Computed values

1. monoclinic HfZrO4(001) [ferroelectric hafnia (100)] contacted by cubic La(100): r²SCAN+rVV10 with HSE06 band edges (remark: this method failed a lab check: a barrier's change between two metals on one substrate) n-SBH 1.25 eV, p-SBH 4.47 eV